Simulation summary

the third transition state in the aqueous cleavage of the Si-Ge bond of SiH2-Ge on an edge of a ten-atom cage cut from silicon and capped with H, as on a (100) face, with Si elsewhere (a cluster model of SiGe) by F⁻ (3 further explicit waters, etchant at 1 mol/L, associative path; at this point: Si-O forms and H transfer) was studied in ωB97M-V/SMD//B3LYP-D4, where its intrinsic atomic orbital charge on the central Si equals 0.94 e, its intrinsic atomic orbital charge on the leaving Ge equals -0.27 e and its Si-O Wiberg bond order (forming bond) equals 0.39.
Within ωB97M-V/SMD//B3LYP-D4, the second intermediate in the aqueous cleavage of the Si-Ge bond of SiH(GeH3)(OH)-GeH3 (a cluster model of SiGe) by F⁻ with NH4⁺ (3 further explicit waters, etchant at 1 mol/L, its parts already together, associative path; at this point: with the bond broken and a new group on the center) is found to have an intrinsic atomic orbital charge on the central Si of 1.30 e, an intrinsic atomic orbital charge on the leaving Ge of -0.37 e and a Si-F Wiberg bond order (new bond) of 0.59.
Within ωB97M-V/SMD//B3LYP-D4, the 2nd intermediate of water cleaving the Si–Ge bond of Si(GeH3)(OH)2–GeH3 (cluster model, SiGe) in aqueous solution (2 further explicit waters, in pure water, associative path; at this point: with the bond broken and a new group on the center) is found to have an intrinsic atomic orbital charge on the central Si of 1.55 e and an intrinsic atomic orbital charge on the leaving Ge of -0.35 e.
Within ωB97M-V/SMD//B3LYP-D4, the second intermediate in the aqueous cleavage of the Si-H bond of SiH(GeH3)(OH)-H (a cluster model of SiGe) by F⁻ (3 further explicit waters, etchant at 1 mol/L, associative path; at this point: with the bond broken and a new group on the center) is found to have an intrinsic atomic orbital charge on the central Si of 1.32 e, an intrinsic atomic orbital charge on the leaving H of -0.55 e and a Si-F Wiberg bond order (new bond) of 0.59.